Calculated properties

crystal  symmetry  system  method  remark  result  measured
BaNi4Ga6  P-6m2, #187  neutral Ba-on-Ga antisite defect (Ba_Ga) (11-fold site), 33-atom cell  r²SCAN  -  mean outward shift of the defect site's first shell of neighbours 0.201 Å; largest shift of a host atom 0.274 Å  -
TiAuZnGa  Pmmm, #47  neutral Ga-on-Au antisite defect (Ga_Au), 32-atom cell  BEEF-vdW  -  density of states within about 0.4 eV of the Fermi level 0.586 states/eV per atom  -
ZrNb2N3  R32, #155  neutral C interstitial (C_i), 48-atom cell  MS-B86bl  -  density of states within about 0.4 eV of the Fermi level 0.319 states/eV per atom  -
MgIrP  Pnma, #62  Al replacing Mg (Al_Mg), 1 in 8  PBEsol  -  density of states within about 0.4 eV of the Fermi level 0.341 states/eV per atom  -
strontium hafnate  R-3c, #167  vanadium replacing Hf, 1 in 6  HSE06  doubtful  calculated widest gap near the Fermi level 2.641 eV  undoped SrHfO3 (cubic perovskite, Pm-3m): band gap 6.1 eV
InGaS2  I4/mcm  Hg substituting for Ga, 1 in 8  HSE06  -  substitution energy 2.49 eV  -
CuAu-type copper indium sulfide  -  Re replacing In (Re_In), 1 in 8  r²SCAN  -  substitution energy 2.89 eV  -
CuIn6Sb2(10-10)  P-62m, #189  13.6 Å film  PBEsol  -  work function 4.18 eV  -
ZrTi2V2N5  I4/mmm, #139  -  r²SCAN  -  lattice constant a 3.023 Å; lattice constant c 21.41 Å; density 6.090 g/cm³; mean distance to the nearest neighbour 2.056 Å; shortest distance between two atoms 2.034 Å  -
CsBaIrH6  F-43m, #216  Sn replacing Ir (Sn_Ir), 1 in 8  PBEsol  -  net spin moment of the cell 1 μB; largest spin moment on one atom 0.020 μB  -
Ga4P2SbAs  Pm, #6  -  HSE06  -  mean distance from Sb to its 4 nearest neighbours 2.590 Å; mean distance from As to its 4 nearest neighbours 2.482 Å  -
PtNi3CuAl3  P4mm, #99  Ag replacing Pt (Ag_Pt), 1 in 4  r²SCAN+rVV10  -  substitution energy 1.38 eV  -
Sr3LaFe4O12  Im-3m, #229  neutral C interstitial (C_i), 40-atom cell, from the pure elements  r²SCAN+rVV10  doubtful: it includes the strain energy of another functional's geometry  formation energy 2.46 eV  -
HPbOI  C2/m, #12  2D sheet, 1 layer  r²SCAN+rVV10  -  height between the outermost atoms 4.313 Å; lattice constant a 4.247 Å; lattice constant b 11.74 Å  -
SrMg5S6  C2/m  -  PET-OMAD-S (machine-learned potential)  -  formation energy -1.57 eV/atom  -
BaVS2O8  R-3  Cr substituting for V, 1 in 4  HSE06  -  substitution energy 1.52 eV  -